## orthorhombic HfO₂ (space group No. 29), Ta substituting for Hf, best-case growth conditions for incorporation, μ_Ta = -0.09 eV and μ_Hf = -2.76 eV with the elemental standard states as zero
r2SCAN with HSE06 band edges results
remark: an unsure finite-size correction; not checked against measurements
formation energy at the VBM for charge state -5: 27.20 eV